Computed values

The (110) surface of cubic InN (film 3.6 angstroms in thickness) was studied in DFT-PBE, where its mean distance to the nearest neighbour equals 2.071 Å, its distance between the film's outermost nuclei equals 1.824 Å and its shortest distance between two atoms equals 2.071 Å.
Within DFT-PBEsol, the (110) surface of B2 ScRu (space group Pm-3m) (6.7 Å film) is found to have a mean distance to the nearest neighbour of 2.700 Å, a distance between the film's outermost nuclei of 4.452 Å and a shortest distance between two atoms of 2.668 Å.
Within DFT-PBEsol, a (10-10) film of GaN (about 14 Å thick, with In for the outermost Ga) is found to have a mean distance to the nearest neighbour of 1.943 Å, a height between the outermost atoms of 12.22 Å and a distance from a replaced site to the nearest atom of the rest of the film of 2.053 Å.
Within PBE+D3(BJ), a sheet of WMoSe4 (space group Pmmn) (3 layers) is found to have a mean distance to the nearest neighbour of 2.532 Å, a height between the outermost atoms of 16.16 Å and a mean spacing of the layers of 6.398 Å.
Within DFT-PBE, the (10-10) surface of trigonal C3NbTa2 (space group P-3m1) (film 13.7 angstroms in thickness) is found to have a mean distance to the nearest neighbour of 2.141 Å, a distance between the film's outermost nuclei of 12.47 Å and a shortest distance between two atoms of 2.010 Å.
A thin film exposing the (010) face of AlIn3N6Sc2 (film thickness ~10 Å, plane indexed on the ordered lattice, As replacing the outermost N atoms) was studied in DFT-PBEsol, where its mean distance to the nearest neighbour equals 2.186 Å, its height between the outermost atoms equals 10.90 Å and its distance from a replaced site to the nearest atom of the rest of the film equals 2.607 Å.
The (001) surface of orthorhombic Hf2N3Nb (space group Immm) (film 9.5 angstroms in thickness) was studied in DFT-PBEsol, where its mean distance to the nearest neighbour equals 2.165 Å, its distance between the film's outermost nuclei equals 7.810 Å and its shortest distance between two atoms equals 2.122 Å.
A thin film exposing the (110) face of NiPtSi2 (~9 Å thick, outermost Ni replaced by Ir) was studied in DFT-PBEsol, where its mean distance to the nearest neighbour equals 2.352 Å, its height between the outermost atoms equals 7.236 Å and its distance from a replaced site to the nearest atom of the rest of the film equals 2.347 Å.
The (10-11) surface of ilmenite-type NaNbO3 (space group R-3) (film 4.4 angstroms in thickness) was studied in DFT-PBEsol, where its mean distance to the nearest neighbour equals 1.928 Å, its distance between the film's outermost nuclei equals 3.863 Å and its shortest distance between two atoms equals 1.772 Å.
Within DFT-PBE, a thin film exposing the (0001) face of Cd2P2Sr (film thickness ~15 Å, plane indexed on the ordered lattice, Zn replacing the outermost Cd atoms) is found to have a mean distance to the nearest neighbour of 2.711 Å, a height between the outermost atoms of 11.95 Å and a distance from a replaced site to the nearest atom of the rest of the film of 2.551 Å.
Within DFT-r2SCAN, the (001) surface of rocksalt NY (space group Fm-3m) (film 7.4 angstroms in thickness) is found to have a mean distance to the nearest neighbour of 2.371 Å, a distance between the film's outermost nuclei of 4.775 Å and a shortest distance between two atoms of 2.355 Å.
The (110) surface of tetragonal CoNiPd (space group I4mm) (film 3.7 angstroms in thickness) was studied in DFT-PBEsol, where its mean distance to the nearest neighbour equals 2.351 Å, its distance between the film's outermost nuclei equals 1.995 Å and its shortest distance between two atoms equals 2.270 Å.
The (001) surface of orthorhombic MgO3Zn2 (space group Immm) (film 13.5 angstroms in thickness) was studied in DFT-PBEsol, where its mean distance to the nearest neighbour equals 2.078 Å, its distance between the film's outermost nuclei equals 11.85 Å and its shortest distance between two atoms equals 2.015 Å.
Within DFT-PBEsol, the (100) surface of tetragonal Al4CuRu (space group I422) (film 8.9 angstroms in thickness) is found to have a mean distance to the nearest neighbour of 2.502 Å, a distance between the film's outermost nuclei of 7.365 Å and a shortest distance between two atoms of 2.478 Å.
Within DFT-PBE, the (001) surface of orthorhombic Al2Ni (space group Immm) (film 12.0 angstroms in thickness) is found to have a mean distance to the nearest neighbour of 2.563 Å, a distance between the film's outermost nuclei of 10.77 Å and a shortest distance between two atoms of 2.543 Å.
An ultrathin sheet of CdI2-type Se2Sn (2-layer) was studied in PBE+D3(BJ), where its mean distance to the nearest neighbour equals 2.729 Å, its height between the outermost atoms equals 9.188 Å and its mean spacing of the layers equals 5.993 Å.